Computed values

crystal	case	theory	remark	result
gaseous TiClBr	name: bromochlorotitanium	ωB97M-V without VV10//ωB97X-D3(BJ)	-	dipole moment 0.04 D
gaseous MoO2(NEt2)	name: (diethylamido)dioxomolybdenum	ωB97M-V without VV10//ωB97X-D3(BJ)	-	dipole moment 5.51 D
gaseous ScCl2(OSiMe3)	-	PBE0-D3(BJ)	-	dipole moment 3.10 D; HOMO energy -8.38 eV; calculated HOMO-LUMO gap 5.85 eV; zero-point energy 308.4 kJ/mol; standard entropy at 298 K 501 J/(mol K); harmonic wavenumber of the strongest infrared band 995 cm-1
free pair of neutral phosphorus and gold atoms	positive sign corresponds to δ+ on Au, lowest electronic state obtained	scalar-relativistic r2SCAN	-	dipole moment (0.25 Å apart) -4.02 D; dipole moment (0.3 Å apart) -5.48 D; dipole moment (0.35 Å apart) -3.27 D; dipole moment (0.4 Å apart) -2.29 D; dipole moment (0.45 Å apart) -1.58 D; dipole moment (0.5 Å apart) -0.78 D
free pair of neutral manganese and copper atoms	positive sign corresponds to δ+ on Cu, lowest electronic state obtained	scalar-relativistic r2SCAN	-	dipole moment (1.2 Å apart) -0.52 D; dipole moment (1.3 Å apart) -0.82 D; dipole moment (1.4 Å apart) -0.37 D; dipole moment (1.5 Å apart) -0.46 D; dipole moment (1.6 Å apart) -0.56 D; dipole moment (1.8 Å apart) -0.76 D
gaseous ZrPhCl3	-	PBE0-D3(BJ)	-	dipole moment 2.67 D; HOMO energy -7.80 eV; calculated HOMO-LUMO gap 5.30 eV; zero-point energy 245.6 kJ/mol; standard entropy at 298 K 465 J/(mol K); harmonic wavenumber of the strongest infrared band 421 cm-1
an isolated pair of neutral Cr and Xe atoms	lowest electronic state found, positive if the Xe end is positive	scalar-relativistic r2SCAN	-	dipole moment (0.7 Å apart) -5.16 D; dipole moment (0.8 Å apart) -2.44 D; dipole moment (0.9 Å apart) -0.28 D; dipole moment (1 Å apart) 0.71 D; dipole moment (1.1 Å apart) 0.54 D; dipole moment (1.2 Å apart) 0.25 D
gaseous WCp(CO)2	name: dicarbonyl(cyclopentadienyl)tungsten	ωB97M-V without VV10//ωB97X-D3(BJ)	a ground state's spin is unsure	dipole moment 4.01 D
an isolated pair of neutral Li and S atoms	lowest electronic state found, positive if the S end is positive	scalar-relativistic r2SCAN	-	dipole moment (0.05 Å apart) 1.58 D; dipole moment (0.07 Å apart) 2.86 D; dipole moment (0.1 Å apart) 3.88 D; dipole moment (0.125 Å apart) 4.08 D; dipole moment (0.15 Å apart) 4.04 D; dipole moment (0.2 Å apart) -0.44 D
gaseous BiMe3	-	PBE0-D3(BJ)	-	dipole moment 0.17 D; HOMO energy -6.57 eV; calculated HOMO-LUMO gap 6.40 eV; zero-point energy 281.8 kJ/mol; standard entropy at 298 K 369 J/(mol K); harmonic wavenumber of the strongest infrared band 480 cm-1
gaseous InBr3(py)	py: pyridine	PBE0-D3(BJ)	-	dipole moment 8.36 D; HOMO energy -7.84 eV; calculated HOMO-LUMO gap 5.40 eV; zero-point energy 245.5 kJ/mol; standard entropy at 298 K 493 J/(mol K); harmonic wavenumber of the strongest infrared band 264 cm-1
gaseous TiCl3(NEtMe)	-	PBE0-D3(BJ)	-	dipole moment 4.28 D; HOMO energy -7.59 eV; calculated HOMO-LUMO gap 4.80 eV; zero-point energy 301.4 kJ/mol; standard entropy at 298 K 463 J/(mol K); harmonic wavenumber of the strongest infrared band 482 cm-1
gaseous Rh(EtCp)(CO)	-	ωB97X-D3(BJ)	-	dipole moment 2.00 D
gaseous SiF3(NH2)	-	PBE0-D3(BJ)	-	dipole moment 2.81 D; HOMO energy -8.71 eV; calculated HOMO-LUMO gap 8.16 eV; zero-point energy 92.9 kJ/mol; standard entropy at 298 K 325 J/(mol K); harmonic wavenumber of the strongest infrared band 1010 cm-1
gaseous MoOCl4	-	PBE0-D3(BJ)	-	dipole moment 0.14 D; HOMO energy -8.86 eV; calculated HOMO-LUMO gap 3.27 eV; zero-point energy 23.4 kJ/mol; standard entropy at 298 K 379 J/(mol K); harmonic wavenumber of the strongest infrared band 414 cm-1
free pair of neutral silicon and lanthanum atoms	positive sign corresponds to δ+ on La, lowest electronic state obtained	scalar-relativistic r2SCAN	-	dipole moment (2 Å apart) 4.69 D; dipole moment (2.2 Å apart) 5.76 D